First-principles data

Q: What does GGA-PBE give for a substitutional nitrogen impurity at the oxygen site (N_O) (3-fold site) in ordered Zr0.75Ti0.25O2 (Fmm2) (1 in 16) (remark: doubtful: it relaxed to a cell whose proportions differ from the given one's by over 8%)?
A: The net spin moment of the cell is 1 μB and the largest spin moment on one atom is 0.518 μB.